With r2SCAN on r2SCAN+rVV10 geometries, we obtain for an O atom (in C9H24HfN3O3; bonded to H and O) of the adsorbed product of the step O-Hf(NEtMe)3* + O3 → O-Hf(NEtMe)2(NMeCHMe-OOOH)* (earlier: Hf(NEtMe)4 binds at O-H and loses NEtMe as HNEtMe) on (101) surface of α-cristobalite SiO2 with a single-silanol density of 4.9 nm⁻² (adsorbate coverage of 0.61 per nm²) (remark: the product may have lower forms) a ground-state Bader charge of O of -0.59 e.